| Compound | Space group | System | Theory | Remark | Result |
|---|---|---|---|---|---|
| HfSiO₄ | I4₁/amd | F-for-O substitution adjacent to Si on the Hf site (FO–SiHf), charge -1, atom: Si with 3 O at 1.83 to 1.96 Å, part of the defect | r2SCAN ΔSCF | such values missed their lab check; the frozen core may make Si's shifts 10 to 20% too large | core-level Si 2p binding-energy shift (relative to the perfect crystal) -1.60 eV; initial-state part of the Si 2p shift (relative to the perfect crystal) -1.66 eV; final-state (screening) part of the Si 2p shift (relative to the perfect crystal) 0.06 eV |
| 4H-SiC | - | P-for-C substitution adjacent to Si on the C site (PC–SiC), 4H polytype, charge +1, on the C site with 4 Si at 1.88 to 1.90 Å and the C site with 4 Si at 1.89 Å, atom: Si with 4 Si at 2.14 to 2.15 Å, part of the defect | HSE06 ΔSCF on r2SCAN geometries | such values missed their lab check; the frozen core may make Si's shifts 10 to 20% too large | core-level Si 2p binding-energy shift (relative to the mean over Si's sites in the perfect crystal) -2.61 eV |
| 4H-SiC slab with SiO₂-covered polar surfaces | - | Si atom (bonded to 3 O at 1.64 Å and 1 Si at 2.41 Å; 1.4 Å from the defect's centre; 2.6 Å into the amorphous SiO2 from the interface at the Si face (0001) of 4H-SiC) at an O vacancy (charge +2; 2.7 Å into the amorphous SiO2 from the interface at the Si face (0001) of 4H-SiC) in a stack | r2SCAN ΔSCF on HSE06 geometries | atoms' shifts narrowly missed their lab check; one small model of the interface; the frozen core made Si's shifts 12% too large in test molecules; includes this model's interface dipole; not converged with the cell's size | core-level Si 2p binding-energy shift (relative to the mean line inside the 4H-SiC without the defect) 2.13 eV |
| SiO₂ on Si(001) under 1.5% biaxial tensile strain | - | Si atom (bonded to 3 Si at 2.35 to 2.52 Å; 2.1 Å from the defect's centre; 8.6 Å into the Si from the interface) at a Si vacancy (charge 0; 7.6 Å into the Si from the interface) in a stack | r2SCAN ΔSCF on HSE06 geometries | atoms' shifts narrowly missed their lab check; one small model of the interface; the frozen core made Si's shifts 12% too large in test molecules | core-level Si 2p binding-energy shift (relative to the same atom without the defect) 0.16 eV |
| SiO₂/Si₃N₄ interface | - | Si atom (bonded to 3 N at 1.76 to 2.03 Å; 3.7 Å from the defect's centre; 5.4 Å into the amorphous Si3N4 from the other interface) at an N vacancy (charge -3; 5.8 Å into the amorphous Si3N4 from the interface) in a stack | r2SCAN ΔSCF on HSE06 geometries | atoms' shifts narrowly missed their lab check; one small model of the interface; atoms move off their sites; a lower structure may be missing; the frozen core made Si's shifts 12% too large in test molecules | core-level Si 2p binding-energy shift (relative to the mean line inside the amorphous Si3N4 without the defect) -2.91 eV |
| nitrided SiO₂/Si₀.₇₅Ge₀.₂₅(110) (strained to Si) | - | Si atom (bonded to 1 O at 1.64 Å and 3 Si at 2.35 to 2.37 Å; bonded to the added O; 1.1 Å into the Si0.75Ge0.25 from the interface) at an N dangling bond (backed by two Si) with O in place of the N (charge 0; 0.1 Å into the amorphous SiO2 from the interface) in a stack | PBEsol ΔSCF on HSE06 geometries | atoms' shifts narrowly missed their lab check; one small model of the interface; the frozen core made Si's shifts 12% too large in test molecules | core-level Si 2p binding-energy shift (relative to the same atom without the defect) 0.42 eV; initial-state part of the Si 2p shift (relative to the same atom without the defect) 0.39 eV; final-state (screening) part of the Si 2p shift (relative to the same atom without the defect) 0.03 eV |
| HfO2/SiO2 on Si0.75Ge0.25(001) strained to Si | - | Si atom (bonded to 1 H at 1.48 Å, 2 Si at 2.35 Å and 1 Ge at 2.39 Å; bonded to the added H; 1.6 Å into the Si0.75Ge0.25 from the Si0.75Ge0.25/SiO2 interface at the channel's upper face) at a Si vacancy with added 2 H (charge -1; spin moment 1 μB; 2.5 Å into the Si0.75Ge0.25 from the Si0.75Ge0.25/SiO2 interface at the channel's upper face) in a stack | PBEsol ΔSCF on HSE06 geometries | atoms' shifts narrowly missed their lab check; one small model of the interface; the alloy is an ordered stand-in; the mean of any spin-split line; the frozen core made Si's shifts 12% too large in test molecules | core-level Si 2p binding-energy shift (relative to the mean line inside the Si0.75Ge0.25 without the defect) -0.41 eV |